r2SCAN+rVV10 run on clean Si(001)-2×1, band of the symmetric Si-H stretch of SiH2 bonded to Ge and Si (mixed with the Si-H stretch of SiH3 bonded to Si; one mode per cell) at the reacting site after the step Si2H6(g) → Si2H5* + H* (at neighbouring atoms of two dimers in one row (bare Si and bare Ge)), 2.4 nm² cell (remark: not checked against measurements; this method's intensities are noisy on Si and Ge, and weak ones by twofold or more; the product may have lower forms) finished: infrared intensity (per cell, field normal to the surface) = 7.5 km/mol
rev-vdW-DF2 run on HCHO/Cu(111) (remark: this method missed its lab check) finished: adsorption energy (negative if bound) = -0.29 eV, formation energy (against CH4(g), H2O(g) and H2(g)) = 2.04 eV
PBE0-D3(BJ)//ωB97X-D3(BJ) run on gas-phase ion-pair formation e⁻ + RuEt(CO) → RuEt⁻ + CO⁺ + e⁻ (remark: not checked against measurements) finished: thermochemical threshold energy at 0 K = 15.82 eV
ωB97M-V without VV10//ωB97X-D3(BJ) run on gaseous WOS2, name: oxodisulfidotungsten (remark: not checked against measurements) finished: mean static electronic polarizability = 12.9 Å³
r2SCAN+rVV10 run on normal Ge-Ge bond near the interface between nitrided GeO2 and Ge(001), 1.1 Å into the Ge from interface 2, total charge 0, reaction: among the atoms of Ge-Ge + HF, a step that breaks Ge-Ge and F-H and forms Ge-H, Ge-H and Ge-F (remark: one path at one site in one model; not checked against measurements) finished: energy of the initial state relative to the neutral site alone and HF in the gas = -0.20 eV, energy of the final state relative to the neutral site alone and HF in the gas = 0.36 eV
RPBE on r2SCAN+rVV10 geometries run on Ta adatom on a free-standing h-BN monolayer with a 21.8° 5-7 grain boundary with B-B bonds (remark: the same calculation in r2SCAN+rVV10 missed its lab check) finished: binding energy (at its deepest site, against the free atom, positive if bound) = 1.51 eV, energy relative to the free atom (at the transition state for passing through) = 0.67 eV, energy relative to an adatom on the pristine sheet (at its deepest site) = -1.41 eV, energy relative to an adatom on the pristine sheet (at the transition state for passing through) = 0.77 eV
HSE06 run on monoclinic hafnium dioxide, point defect Ti(i), μi = μi(pure element) for every species (remark: a lower state may be missing; a hybrid suits this metal reservoir poorly; not checked against measurements) finished: formation energy with Fermi level at valence band top (charge 0) = 3.91 eV, formation energy with Fermi level at valence band top (charge -1) = 9.03 eV, formation energy with Fermi level at valence band top (charge -2) = 14.53 eV
CCSD(T)//ωB97X-D3(BJ) run on O-atom transfer WOCl4(g) + CO(g) → WCl4(g) + CO2(g) (remark: the same calculation in ωB97M-V missed its lab check on activation energies; part of the path wasn't followed, so the barrier may be higher; a far lower saddle may exist; strong spin-orbit coupling is left out; its basis overbinds saddles with such heavy atoms, so the barrier is probably too low) finished: activation enthalpy at 298 K (from separated reactants, singlet path) = 170.3 kJ/mol
scalar-relativistic CCSD(T) run on isolated Ca⁰–Rb⁰ atom pair, lowest state found, E(AB) − E(A) − E(B) (remark: not checked against measurements) finished: interaction energy (0.4 Å apart) = 2602.6 eV, interaction energy (0.45 Å apart) = 1838.3 eV, interaction energy (0.5 Å apart) = 1338.3 eV, interaction energy (0.6 Å apart) = 775.0 eV, interaction energy (0.7 Å apart) = 489.1 eV, interaction energy (0.8 Å apart) = 321.8 eV
r2SCAN-D4//PBE0-D3(BJ) run on the gas-phase reaction Co(iPr-amd)2 + HF → CoF(iPr-amd) + HiPr-amd, iPr-amd: N,N'-diisopropylacetamidinato (remark: not checked against measurements) finished: reaction enthalpy at 298 K = 23.0 kJ/mol
r2SCAN-D4//ωB97X-D3(BJ) run on the gas-phase dissociative ionization e⁻ + GeEt3Cl → GeEt3⁺ + Cl + 2 e⁻ (remark: not checked against measurements) finished: thermochemical threshold energy at 0 K = 10.59 eV
rev-vdW-DF2 run on CH3C(C)CH(ads) → CH3CCH(ads) + C(ads) on mixed-terminated (Al/Ni) NiAl(110) (remark: not checked against measurements) finished: reaction energy (each species adsorbed separately) = 0.04 eV
optB88-vdW//r2SCAN+rVV10 run on clean TiN (100) facet, inhibitor layer of chlorotrimethylsilane (bound by SiMe3Cl → SiC3H9* + Cl*), cell footprint 1.78 nm² (remark: r2SCAN+rVV10 missed its lab check on layers' densities and losses; its electronic state is in doubt) finished: saturation coverage (until sites run out or further molecules gain over 0.5 eV less than the first) = 2.2 molecules per nm²
PBEsol run on perovskite LaAlO3, (001) film at -2% biaxial strain, space group I4/mcm (remark: not checked against measurements) finished: lowest zone-center optical phonon (20-atom cell, no LO-TO splitting) = 74 cm-1, highest zone-center optical phonon (20-atom cell, no LO-TO splitting) = 779 cm-1
transition-state theory on rev-vdW-DF2//r2SCAN+rVV10 run on dehydrated amorphous SiO2 with 1.4 free OH groups per nm² and strained, exposed Si atoms, reaction SiH3Cl → SiH3* + Cl* (opening one of the surface's Si-O bonds), 1.45 nm² supercell, gas pressure 10 Pa (remark: this method missed its lab check on sticking probabilities; an unconfirmed saddle; one patch of a glass that a learned potential made; the slab has a lower form; with estimated vibrations) finished: Arrhenius activation energy of the reaction from the adsorbed state (250 °C) = 0.30 eV, log10 of the rate constant of the reaction from the adsorbed state in s⁻¹ (250 °C) = 9.0, log10 of the reverse rate constant in s⁻¹ (250 °C) = 2.4, log10 of the forward rate per site in s⁻¹, ignoring the reverse reaction (250 °C) = 0.7
binary-encounter-Bethe (BEB) theory on Hartree-Fock orbitals with an ωB97M-V threshold run on gaseous SiCpCl3, name: trichloro(cyclopentadienyl)silane (remark: not checked against measurements) finished: total electron-impact ionization cross section at 10 eV = 0.244 Å², total electron-impact ionization cross section at 12 eV = 0.742 Å², total electron-impact ionization cross section at 15 eV = 2.59 Å², total electron-impact ionization cross section at 20 eV = 7.41 Å², total electron-impact ionization cross section at 30 eV = 14.5 Å², total electron-impact ionization cross section at 50 eV = 20.5 Å²
one-shot HSE06 on r2SCAN+rVV10 orbitals and geometries run on M-phase (P21/c) Hf0.5Zr0.5O2 (100) film with 6 layers of metal ions and vacuum on both sides, hafnium planes alternating with zirconium planes, each surface having 2 oxygen atom(s) per 27 Å² cell replaced with 2 fluorine atoms apiece (remark: not checked against measurements; the k-mesh can miss a band edge) finished: ionisation energy (mean of both faces) = 8.09 eV, electron affinity (mean of both faces) = 2.71 eV, calculated band gap (counting any surface states) = 5.38 eV
LDA run on polar orthorhombic (Pca21) ZrO2 with Ba on 3.12% of the cation sites and compensating vacancies on 1.56% of the O sites, (001) epitaxial film, -2% biaxial strain, alloy modeled by one Zr31BaO63 SQS (remark: not checked against measurements) finished: mean static permittivity (at fixed strain) = 23.6, static permittivity normal to the film (at fixed strain) = 26.6, mean optical permittivity = 5.48, static permittivity along the long axis a (at fixed strain) = 20.2, static permittivity along b (at fixed strain) = 24.0, static permittivity along the polar axis c (at fixed strain) = 26.6
r2SCAN-D4/SMD//B3LYP-D4 run on aqueous oxidation of the Si-Si bond of Si(OH)-Si across the dimer of a nine-atom cage cut from Si(100) and capped with H (a cluster model of silicon) by HO2⁻, multistep oxidation in 1 M etchant with 3 extra explicit solvent waters (remark: this method missed its lab check) finished: Gibbs energy barrier at 25 °C (largest rise from the reactants or any minimum reached first) = 37.9 kJ/mol, log10 of the Eyring rate per bond in s⁻¹ (25 °C, 1 mol/L of etchant) = 6.1
optB88-vdW//rev-vdW-DF2 run on Ru(CH3)Cl3/Ru(0001) (remark: the same calculation in rev-vdW-DF2 missed its lab check) finished: formation energy (against Ru(s), CH4(g), HCl(g) and H2(g)) = -2.74 eV
TASK on r2SCAN geometries run on Ia-3 In2O3 with 9.5×10²⁰ Nb atoms/cm³ occupying 3.12% of the In positions, periodic supercell, dopant charge state q = 0, site next to 6 O, undoped r2SCAN cell parameters, site point group 2, SOC not included (remark: not checked against measurements; another form is close in energy, and other methods may prefer it; its carriers are neither clearly free nor bound) finished: dopant scattering potential for electrons (rms matrix element times cell volume, between states 0.62 Å⁻¹ apart and 1.21 eV from the band edge) = 41 eV Å³
PBE0-D3(BJ)//ωB97X-D3(BJ) run on the gas-phase dissociative electron attachment e⁻ + AsHI → AsH + I⁻ (remark: not checked against measurements) finished: thermochemical threshold energy at 0 K = -0.81 eV
ωB97M-V//ωB97X-D3(BJ) run on gaseous In(EtCp)Me2, name: (ethylcyclopentadienyl)dimethylindium finished: C 2p share of the orbital emptied by vertical ionization = 90 %, In 5p share of the orbital emptied by vertical ionization = 4 %, root-mean-square radius of the orbital emptied by vertical ionization = 1.9 Å
optB88-vdW//r2SCAN+rVV10 run on hydroxylated monoclinic ZrO2(-111), with 4.5 bridging OH per nm², reaction O-H* + MoCl5 → O-MoCl4* + HCl at a full inhibitor layer of (dimethylamino)trimethylsilane (bound by SiMe3(NMe2) + H* → SiC3H9* + C2H7N; 3.0 per nm²), 1.33 nm² cell (remark: not checked against measurements; from a constrained structure, not a true saddle) finished: transition-state energy (relative to the separated reactants) = 1.97 eV, activation barrier (from the adsorbed state) = 2.52 eV, shift of the transition-state energy by the inhibitor (inhibited less uninhibited surface, each at its best site) = 3.84 eV